Relaxed structures from a DFT study of an ordered alloy with Mn on 1 of 16 Ru sites in Ru (P63/mmc); neutral Ru15Mn cell of symmetry P-6m2, in tension along [0001]

They can include metastable forms, forms that only their symmetry keeps from distorting, and reference structures, such as a clean host or a free molecule. Many lattices were held, and may come from another functional.

The crystal with its guest (Ru15Mn, net moment 0.9 μB), relaxed in r2SCAN with the lattice free:
{"group": "P-6m2", "cell": {"a": 5.396, "c": 8.546}, "sites": [["Mn", "1e", "2/3", "1/3", 0], ["Ru", "1f", "2/3", "1/3", 0.5], ["Ru", "2h", "1/3", "2/3", 0.2496], ["Ru", "3j", 0.1675, 0.3351, 0], ["Ru", "3k", 0.1673, 0.3345, 0.5], ["Ru", "6n", 0.3339, 0.1669, 0.2511]]}

The crystal with its guest (Ru15Mn, net moment 0.9 μB), relaxed in r2SCAN with its tensile strain held at 1% and its other strains free:
{"group": "P-6m2", "cell": {"a": 5.385, "c": 8.631}, "sites": [["Mn", "1a", 0, 0, 0], ["Ru", "1b", 0, 0, 0.5], ["Ru", "2i", "2/3", "1/3", 0.2494], ["Ru", "3j", 0.5008, 0.0016, 0], ["Ru", "3k", 0.5007, 0.0013, 0.5], ["Ru", "6n", 0.1666, 0.3332, 0.2516]]}

The crystal with its guest (Ru15Mn, net moment 0.8 μB), relaxed in r2SCAN with its tensile strain held at 2.5% and its other strains free:
{"group": "P-6m2", "cell": {"a": 5.369, "c": 8.76}, "sites": [["Mn", "1a", 0, 0, 0], ["Ru", "1b", 0, 0, 0.5], ["Ru", "2i", "2/3", "1/3", 0.2492], ["Ru", "3j", 0.5006, 0.0012, 0], ["Ru", "3k", 0.5007, 0.0015, 0.5], ["Ru", "6n", 0.1669, 0.3338, 0.2524]]}

The crystal with its guest (Ru15Mn, net moment 0.7 μB), relaxed in r2SCAN with its tensile strain held at 5% and its other strains free:
{"group": "P-6m2", "cell": {"a": 5.349, "c": 8.973}, "sites": [["Mn", "1a", 0, 0, 0], ["Ru", "1b", 0, 0, 0.5], ["Ru", "2i", "2/3", "1/3", 0.2486], ["Ru", "3j", 0.5003, 0.0005, 0], ["Ru", "3k", 0.5008, 0.0017, 0.5], ["Ru", "6n", 0.1673, 0.3346, 0.2539]]}

The crystal with its guest (Ru15Mn, net moment 0.8 μB), relaxed in r2SCAN with its tensile strain held at 7.5% and its other strains free:
{"group": "P-6m2", "cell": {"a": 5.33, "c": 9.187}, "sites": [["Mn", "1a", 0, 0, 0], ["Ru", "1b", 0, 0, 0.5], ["Ru", "2i", "2/3", "1/3", 0.2454], ["Ru", "3j", 0.0003, 0.5001, 0], ["Ru", "3k", 0.5011, 0.0022, 0.5], ["Ru", "6n", 0.1676, 0.3353, 0.2569]]}

The crystal with its guest (Ru15Mn, net moment 0.7 μB), relaxed in r2SCAN with its tensile strain held at 10% and its other strains free:
{"group": "P-6m2", "cell": {"a": 5.309, "c": 9.4}, "sites": [["Mn", "1a", 0, 0, 0], ["Ru", "1b", 0, 0, 0.5], ["Ru", "2i", "2/3", "1/3", 0.2351], ["Ru", "3j", 0.0018, 0.5009, 0], ["Ru", "3k", 0.5015, 0.0031, 0.5], ["Ru", "6n", 0.1676, 0.3352, 0.2619]]}

The crystal with its guest (Ru15Mn, net moment 0.4 μB), relaxed in r2SCAN with its tensile strain held at 15% and its other strains free:
{"group": "P-6m2", "cell": {"a": 5.264, "c": 9.828}, "sites": [["Mn", "1e", "2/3", "1/3", 0], ["Ru", "1f", "2/3", "1/3", 0.5], ["Ru", "2h", "1/3", "2/3", 0.2194], ["Ru", "3j", 0.1645, 0.329, 0], ["Ru", "3k", 0.1682, 0.3365, 0.5], ["Ru", "6n", 0.3328, 0.1664, 0.2706]]}

The crystal with its guest (Ru15Mn, net moment 1.4 μB), relaxed in r2SCAN with its tensile strain held at 17.5% and its other strains free:
{"group": "P-6m2", "cell": {"a": 5.243, "c": 10.041}, "sites": [["Mn", "1a", 0, 0, 0], ["Ru", "1b", 0, 0, 0.5], ["Ru", "2i", "2/3", "1/3", 0.2158], ["Ru", "3j", 0.0049, 0.5024, 0], ["Ru", "3k", 0.5023, 0.0045, 0.5], ["Ru", "6n", 0.1665, 0.333, 0.2757]]}

The crystal with its guest (Ru15Mn, net moment 0.2 μB), relaxed in r2SCAN with its tensile strain held at 12.5% and its other strains free:
{"group": "P-6m2", "cell": {"a": 5.285, "c": 9.614}, "sites": [["Mn", "1a", 0, 0, 0], ["Ru", "1b", 0, 0, 0.5], ["Ru", "2i", "2/3", "1/3", 0.2249], ["Ru", "3j", 0.0037, 0.5018, 0], ["Ru", "3k", 0.5015, 0.0029, 0.5], ["Ru", "6n", 0.1672, 0.3344, 0.2664]]}

The crystal with its guest (Ru15Mn, net moment 0.8 μB), relaxed in r2SCAN with its tensile strain held at 8.75% and its other strains free:
{"group": "P-6m2", "cell": {"a": 5.32, "c": 9.294}, "sites": [["Mn", "1a", 0, 0, 0], ["Ru", "1b", 0, 0, 0.5], ["Ru", "2i", "2/3", "1/3", 0.2407], ["Ru", "3j", 0.001, 0.5005, 0], ["Ru", "3k", 0.5013, 0.0025, 0.5], ["Ru", "6n", 0.1676, 0.3351, 0.2591]]}

The crystal with its guest (Ru15Mn, net moment 0.5 μB), relaxed in r2SCAN with its tensile strain held at 11.15% and its other strains free:
{"group": "P-6m2", "cell": {"a": 5.299, "c": 9.499}, "sites": [["Mn", "1a", 0, 0, 0], ["Ru", "1b", 0, 0, 0.5], ["Ru", "2i", "2/3", "1/3", 0.23], ["Ru", "3j", 0.0029, 0.5015, 0], ["Ru", "3k", 0.5015, 0.003, 0.5], ["Ru", "6n", 0.1675, 0.3349, 0.2638]]}

The crystal with its guest (Ru15Mn, net moment 0.7 μB), relaxed in PBEsol with the lattice free:
{"group": "P-6m2", "cell": {"a": 5.363, "c": 8.467}, "sites": [["Mn", "1e", "2/3", "1/3", 0], ["Ru", "1f", "2/3", "1/3", 0.5], ["Ru", "2h", "1/3", "2/3", 0.2501], ["Ru", "3j", 0.1676, 0.3353, 0], ["Ru", "3k", 0.1663, 0.3326, 0.5], ["Ru", "6n", 0.3367, 0.1683, 0.2476]]}

The crystal with its guest (Ru15Mn, net moment 0.8 μB), relaxed in PBEsol with its tensile strain held at 1% and its other strains free:
{"group": "P-6m2", "cell": {"a": 5.351, "c": 8.552}, "sites": [["Mn", "1e", "2/3", "1/3", 0], ["Ru", "1f", "2/3", "1/3", 0.5], ["Ru", "2h", "1/3", "2/3", 0.2501], ["Ru", "3j", 0.1676, 0.3352, 0], ["Ru", "3k", 0.1664, 0.3328, 0.5], ["Ru", "6n", 0.3364, 0.1682, 0.2479]]}

The crystal with its guest (Ru15Mn, net moment 0.8 μB), relaxed in PBEsol with its tensile strain held at 2.5% and its other strains free:
{"group": "P-6m2", "cell": {"a": 5.336, "c": 8.679}, "sites": [["Mn", "1e", "2/3", "1/3", 0], ["Ru", "1f", "2/3", "1/3", 0.5], ["Ru", "2h", "1/3", "2/3", 0.2499], ["Ru", "3j", 0.1675, 0.335, 0], ["Ru", "3k", 0.1666, 0.3332, 0.5], ["Ru", "6n", 0.3357, 0.1678, 0.2483]]}

The crystal with its guest (Ru15Mn, net moment 0.8 μB), relaxed in PBEsol with its tensile strain held at 5% and its other strains free:
{"group": "P-6m2", "cell": {"a": 5.314, "c": 8.891}, "sites": [["Mn", "1e", "2/3", "1/3", 0], ["Ru", "1f", "2/3", "1/3", 0.5], ["Ru", "2h", "1/3", "2/3", 0.2497], ["Ru", "3j", 0.1673, 0.3346, 0], ["Ru", "3k", 0.1669, 0.3337, 0.5], ["Ru", "6n", 0.3348, 0.1674, 0.2493]]}

The crystal with its guest (Ru15Mn, net moment 0.9 μB), relaxed in PBEsol with its tensile strain held at 7.5% and its other strains free:
{"group": "P-6m2", "cell": {"a": 5.296, "c": 9.102}, "sites": [["Mn", "1e", "2/3", "1/3", 0], ["Ru", "1f", "2/3", "1/3", 0.5], ["Ru", "2h", "1/3", "2/3", 0.2495], ["Ru", "3j", 0.1671, 0.3341, 0], ["Ru", "3k", 0.167, 0.334, 0.5], ["Ru", "6n", 0.3339, 0.167, 0.2508]]}

The crystal with its guest (Ru15Mn, net moment 1.2 μB), relaxed in PBEsol with its tensile strain held at 10% and its other strains free:
{"group": "P-6m2", "cell": {"a": 5.279, "c": 9.314}, "sites": [["Mn", "1e", "2/3", "1/3", 0], ["Ru", "1f", "2/3", "1/3", 0.5], ["Ru", "2h", "1/3", "2/3", 0.2444], ["Ru", "3j", 0.1666, 0.3332, 0], ["Ru", "3k", 0.1676, 0.3353, 0.5], ["Ru", "6n", 0.3327, 0.1664, 0.2565]]}

The crystal with its guest (Ru15Mn, net moment 1.4 μB), relaxed in PBEsol with its tensile strain held at 12.5% and its other strains free:
{"group": "P-6m2", "cell": {"a": 5.258, "c": 9.526}, "sites": [["Mn", "1e", "2/3", "1/3", 0], ["Ru", "1f", "2/3", "1/3", 0.5], ["Ru", "2h", "1/3", "2/3", 0.2314], ["Ru", "3j", 0.1657, 0.3314, 0], ["Ru", "3k", 0.1682, 0.3364, 0.5], ["Ru", "6n", 0.3334, 0.1667, 0.2635]]}

The crystal with its guest (Ru15Mn, net moment 1.6 μB), relaxed in PBEsol with its tensile strain held at 15% and its other strains free:
{"group": "P-6m2", "cell": {"a": 5.234, "c": 9.737}, "sites": [["Mn", "1e", "2/3", "1/3", 0], ["Ru", "1f", "2/3", "1/3", 0.5], ["Ru", "2h", "1/3", "2/3", 0.223], ["Ru", "3j", 0.1649, 0.3298, 0], ["Ru", "3k", 0.1683, 0.3367, 0.5], ["Ru", "6n", 0.3334, 0.1667, 0.2683]]}

The crystal with its guest (Ru15Mn, net moment 1 μB), relaxed in PBEsol with its tensile strain held at 8.75% and its other strains free:
{"group": "P-6m2", "cell": {"a": 5.288, "c": 9.208}, "sites": [["Mn", "1e", "2/3", "1/3", 0], ["Ru", "1f", "2/3", "1/3", 0.5], ["Ru", "2h", "1/3", "2/3", 0.2472], ["Ru", "3j", 0.1669, 0.3337, 0], ["Ru", "3k", 0.1673, 0.3345, 0.5], ["Ru", "6n", 0.3334, 0.1667, 0.2533]]}

The crystal with its guest (Ru15Mn, net moment 1.3 μB), relaxed in PBEsol with its tensile strain held at 11.11% and its other strains free:
{"group": "P-6m2", "cell": {"a": 5.271, "c": 9.408}, "sites": [["Mn", "1e", "2/3", "1/3", 0], ["Ru", "1f", "2/3", "1/3", 0.5], ["Ru", "2h", "1/3", "2/3", 0.2369], ["Ru", "3j", 0.166, 0.3321, 0], ["Ru", "3k", 0.1679, 0.3358, 0.5], ["Ru", "6n", 0.3329, 0.1665, 0.2595]]}

The crystal with its guest (Ru15Mn, net moment 1 μB), relaxed in RPBE with the lattice free:
{"group": "P-6m2", "cell": {"a": 5.454, "c": 8.614}, "sites": [["Mn", "1a", 0, 0, 0], ["Ru", "1b", 0, 0, 0.5], ["Ru", "2i", "2/3", "1/3", 0.2498], ["Ru", "3j", 0.5009, 0.0019, 0], ["Ru", "3k", 0.5001, 0.0002, 0.5], ["Ru", "6n", 0.1656, 0.3312, 0.2493]]}

The crystal with its guest (Ru15Mn, net moment 1 μB), relaxed in RPBE with its tensile strain held at 1% and its other strains free:
{"group": "P-6m2", "cell": {"a": 5.442, "c": 8.7}, "sites": [["Mn", "1a", 0, 0, 0], ["Ru", "1b", 0, 0, 0.5], ["Ru", "2i", "2/3", "1/3", 0.2498], ["Ru", "3j", 0.5009, 0.0018, 0], ["Ru", "3k", 0.5002, 0.0003, 0.5], ["Ru", "6n", 0.1657, 0.3315, 0.2496]]}

The crystal with its guest (Ru15Mn, net moment 0.9 μB), relaxed in RPBE with its tensile strain held at 2.5% and its other strains free:
{"group": "P-6m2", "cell": {"a": 5.427, "c": 8.829}, "sites": [["Mn", "1e", "2/3", "1/3", 0], ["Ru", "1f", "2/3", "1/3", 0.5], ["Ru", "2h", "1/3", "2/3", 0.2496], ["Ru", "3j", 0.1675, 0.3349, 0], ["Ru", "3k", 0.167, 0.334, 0.5], ["Ru", "6n", 0.3346, 0.1673, 0.2503]]}

The crystal with its guest (Ru15Mn, net moment 0.9 μB), relaxed in RPBE with its tensile strain held at 5% and its other strains free:
{"group": "P-6m2", "cell": {"a": 5.406, "c": 9.045}, "sites": [["Mn", "1e", "2/3", "1/3", 0], ["Ru", "1f", "2/3", "1/3", 0.5], ["Ru", "2h", "1/3", "2/3", 0.2491], ["Ru", "3j", 0.1671, 0.3343, 0], ["Ru", "3k", 0.1673, 0.3347, 0.5], ["Ru", "6n", 0.3334, 0.1667, 0.252]]}

The crystal with its guest (Ru15Mn, net moment 1 μB), relaxed in RPBE with its tensile strain held at 7.5% and its other strains free:
{"group": "P-6m2", "cell": {"a": 5.389, "c": 9.26}, "sites": [["Mn", "1e", "2/3", "1/3", 0], ["Ru", "1f", "2/3", "1/3", 0.5], ["Ru", "2h", "1/3", "2/3", 0.2482], ["Ru", "3j", 0.1668, 0.3336, 0], ["Ru", "3k", 0.1675, 0.335, 0.5], ["Ru", "6n", 0.3326, 0.1663, 0.2541]]}

The crystal with its guest (Ru15Mn, net moment 1.1 μB), relaxed in RPBE with its tensile strain held at 10% and its other strains free:
{"group": "P-6m2", "cell": {"a": 5.369, "c": 9.475}, "sites": [["Mn", "1a", 0, 0, 0], ["Ru", "1b", 0, 0, 0.5], ["Ru", "2i", "2/3", "1/3", 0.2388], ["Ru", "3j", 0.0011, 0.5005, 0], ["Ru", "3k", 0.5016, 0.0032, 0.5], ["Ru", "6n", 0.1672, 0.3345, 0.2607]]}

The crystal with its guest (Ru15Mn, net moment 1.1 μB), relaxed in RPBE with its tensile strain held at 8.75% and its other strains free:
{"group": "P-6m2", "cell": {"a": 5.38, "c": 9.368}, "sites": [["Mn", "1a", 0, 0, 0], ["Ru", "1b", 0, 0, 0.5], ["Ru", "2i", "2/3", "1/3", 0.244], ["Ru", "3j", 0.0002, 0.5001, 0], ["Ru", "3k", 0.5011, 0.0021, 0.5], ["Ru", "6n", 0.167, 0.334, 0.2568]]}

The crystal with its guest (Ru15Mn, net moment 1 μB), relaxed in RPBE with its tensile strain held at 12.5% and its other strains free:
{"group": "P-6m2", "cell": {"a": 5.348, "c": 9.691}, "sites": [["Mn", "1e", "2/3", "1/3", 0], ["Ru", "1f", "2/3", "1/3", 0.5], ["Ru", "2h", "1/3", "2/3", 0.228], ["Ru", "3j", 0.1654, 0.3308, 0], ["Ru", "3k", 0.1686, 0.3372, 0.5], ["Ru", "6n", 0.3334, 0.1667, 0.2662]]}

The crystal with its guest (Ru15Mn, net moment 0.9 μB), relaxed in RPBE with its tensile strain held at 15% and its other strains free:
{"group": "P-6m2", "cell": {"a": 5.325, "c": 9.906}, "sites": [["Mn", "1e", "2/3", "1/3", 0], ["Ru", "1f", "2/3", "1/3", 0.5], ["Ru", "2h", "1/3", "2/3", 0.221], ["Ru", "3j", 0.1645, 0.3291, 0], ["Ru", "3k", 0.1689, 0.3378, 0.5], ["Ru", "6n", 0.3335, 0.1668, 0.2704]]}

The crystal with its guest (Ru15Mn, net moment 1.1 μB), relaxed in RPBE with its tensile strain held at 11.04% and its other strains free:
{"group": "P-6m2", "cell": {"a": 5.361, "c": 9.565}, "sites": [["Mn", "1a", 0, 0, 0], ["Ru", "1b", 0, 0, 0.5], ["Ru", "2i", "2/3", "1/3", 0.2336], ["Ru", "3j", 0.002, 0.501, 0], ["Ru", "3k", 0.5017, 0.0033, 0.5], ["Ru", "6n", 0.167, 0.3341, 0.2624]]}
